Calculated properties

When triclinic C₁₁H₁₄N₂O₃ (P1, triclinic) is calculated with r2SCAN+rVV10, the energy above the ground-state hull is 236 meV atom⁻¹, the cohesion energy is 4.73 eV per atom and the density ρ is 1.34 g/cm³.